Calculated properties

Within PBEsol, Si substituting for Ga (site 1 of 2) in In2GaAs3 in R3 (1 in 4) is found to have a calculated energy of the lowest unoccupied state relative to the highest occupied state of 0.000 eV.
Iron-site cadmium (Cd_Fe) in AlFeLa2O6 in I4/m (1 out of 4) was studied in SCAN0 (remark: not the ground state), where its calculated energy of the lowest unoccupied state relative to the highest occupied state equals 3.242 eV, its net spin magnetization integrated over the cell equals 12 μB and its highest spin moment of any atom equals 4.275 μB.
Zinc-site calcium (Ca_Zn) in chalcopyrite zinc tin arsenide in I-42d (1 out of 8) was studied in TM, where its calculated energy of the lowest unoccupied state relative to the highest occupied state equals 0.180 eV.
Within PBEsol, silicon-site platinum (Pt_Si) in stannite HgCu2SiTe4 in I-42m (1 out of 5) is found to have a calculated energy of the lowest unoccupied state relative to the highest occupied state of 0.000 eV.